{"formula": "BiGaPt2Hf2", "sg": "P-4m2", "xc": "PET-OMat-S+D3(BJ) (machine-learned potential)", "energy of formation [eV per atom]": -0.8}
{"formula": "NiCo2Fe", "sg": "I-4m2", "xc": "SevenNet-0 (machine-learned potential)", "energy of formation [eV per atom]": 0.0}
{"formula": "MoZr5Si4", "sg": "P4/m", "xc": "PET-OMAD-S (machine-learned potential)", "energy of formation [eV per atom]": -0.9}
{"formula": "GaCuBe2Te4", "sg": "I-42m", "xc": "HSE06", "energy of formation [eV per atom]": -0.4}